DFT results

compound	symmetry	case	theory	remark	result
BeAl2SiN4	I-42m, #121	-	HSE06	-	theoretical bandgap 4.69 eV
W4Fe2Ge	I4/mmm, #139	no spin	r2SCAN	-	mean atomic volume 14.1 Å3/atom
Sr3MgGeP4	P-42m, #111	-	r2SCAN	-	magnetic moment 0.00 Bohr magnetons per atom
Tb3V	Pnma, #62	-	r2SCAN	4f moments left out	maximum on-site magnetic moment 2.88 Bohr magnetons; μ0M 0.00 T; absolute value of the spin polarization at EF 0.00 %; lowest energy among non-FM spin configurations, referenced to FM -20 meV per magnetic atom
Nb2Te	P4/nmm, #129	-	r²SCAN+rVV10	-	formation energy per atom -0.35 eV/atom
BaMg2O3	Immm, #71	-	HSE06	-	theoretical Eg (direct) 4.93 eV
PbSi6	P-3m1, #164	-	r2SCAN	-	formation energy per atom 0.02 eV/atom
Zn11Sn3Ge4Sb2Te10	I-4m2, #119	-	PBEsol	-	mass per unit volume 5.68 g cm⁻³; decomposition energy ΔEd (compound minus competing phases) 21 meV per atom; Fermi-level density of states 0.04 per eV per atom